1. Si: the Si(001) surface with 1 B, 1 P and 1 H added, and 1 Si removed, structure 635e57: PBEsol E − E_start 0.05 eV
2. HfO2: polar orthorhombic HfO2 with 1 C and 1 Zr added, and 1 Hf and 2 O removed, in charge state +2, structure 7088f2: PBEsol E − E_start 1.21 eV